hexagonal ScSe (P6_3/mmc) by r2SCAN → G 52.6 GPa, Young's modulus E 131 GPa, Poisson's ratio 0.25, crystal density 4.98 g cm⁻³, bulk modulus 85.3 GPa, universal elastic anisotropy (AU) 0.62
tetragonal Ag2CoI4 (I-42m) by r²SCAN+U+rVV10 → highest spin moment in any atom-centred sphere 2.58 μ_B
orthorhombic Cs2LiO4V (Cmc2_1) by r2SCAN → magnitude of e²qQ/h at the V site 3.31 MHz, highest NQR transition frequency for V 0.709 MHz
FrBeCl3 (C2/m) by r²SCAN+rVV10 → electron effective mass along b 0.37 mₑ, effective mass of electrons at an angle of 2° to the crystallographic a axis 0.38 mₑ, electron effective mass in a direction tilted 2 degrees from the perpendicular to the ab plane 0.40 mₑ
triclinic BaCaCo2F8 (P-1) by r²SCAN+U → principal component of the electric field gradient at the barium site 7.60 ×10²¹ V/m², EFG asymmetry (Ba) 0.85, magnitude of e²qQ/h at the Ba site 43.4 MHz, highest NQR transition frequency for Ba 24.1 MHz, principal component of the electric field gradient at the calcium site 2.10 ×10²¹ V/m², EFG asymmetry (Ca) 0.85
Tl2MgCdBr6 (R-3) by r²SCAN+rVV10 → calculated energy gap 2.79 eV
hexagonal Sc6TcTl2 (P-62m) by r2SCAN → formation energy per atom -0.32 eV per atom
monoclinic Au8Ca3Sn3 (C2/m), 119Sn Mössbauer spectrum by r2SCAN → average Mössbauer isomer shift (IS) referenced to CaSnO3 or SnO2 1.87 mm/s